Crystal, Space group, System, Functional, N(E) within ~0.2 eV of EF [states/eV per atom]
Sc₂GeS, "P6₃/mmc, no. 194", -, AM05, 0.354
ordered Ba₀.₅Sr₀.₅Mg₂, "Imm2, no. 44", lattice parameters set to BaSrAl₄ values, LDA, 0.791